DFT results

BiNi2Mg [P3], no spin
functional: r2SCAN+rVV10
volume: 17.2 Å³ per atom

VGd [Pm-3m]
functional: DFT-r2SCAN
formation energy: 0.19 eV per atom

Mn2KP2 [I4/mmm]
functional: DFT-r2SCAN
shear modulus: 26 GPa
Young's modulus: 60 GPa

Mo3BaO10 [P2_1/c], (101)-oriented surface
functional: DFT-r2SCAN
surface energy: 0.35 J/m²

TeS7 [P2_12_12_1]
functional: r2SCAN+rVV10
bulk modulus: 10 GPa

SnCuRu2 [P3]
functional: DFT-r2SCAN
density: 10.68 g/cm³
energy above competing phases: 87 meV/atom
states at Fermi level: 0.45 per eV per atom

Rh2S3 [R-3]
functional: DFT-r2SCAN
magnetic moment: 0.00 μB per atom

NbCo2 [I4/mmm], (001) surface
functional: r2SCAN+D3
work function: 4.44 eV

La5In3 [P63/mcm]
functional: DFT-r2SCAN
formation energy: -0.48 eV per atom

SnGaO3 [R-3]
functional: DFT-r2SCAN
density: 7.23 g/cm³
energy above competing phases: 275 meV/atom
cohesive energy: 4.53 eV/atom

Ta6ScGe [Cmcm]
functional: DFT-r2SCAN
formation energy: -0.21 eV per atom

Ca3Ga3As4 [C2/m]
functional: DFT-r2SCAN
density: 4.07 g/cm³
energy above competing phases: 84 meV/atom
cohesive energy: 3.49 eV/atom